Calculated properties

Task: estimate the rVV10 result for HfZr2S2TeSe3 (space group Cm).
Answer: energy of formation -1.3 eV per atom

Q: What does MACE-MPA-0+D3(BJ) (machine-learned potential) give for Cd$_4$Zn$_3$HgSe$_4$Te$_4$ (space group Cm)?
A: The energy of formation is -0.4 eV per atom.